Calculated properties

bare β-Ga2O3(010), ordered monolayer of the phosphonic acid C8H19O3P (R-PO(OH)2 → RPO3H* + H*, R = octyl, H* on a surface anion), coverage 1.46 molecules nm⁻², 1 per surface cell by rev-vdW-DF2 (remark: protons moved, so the layer isn't quite the equation's product) -> number of gauche torsions along the tails, N_g 0 per cell, average number of bonds formed with the substrate 2 per molecule, average O–Ga bond length (molecule–surface) 1.85 Å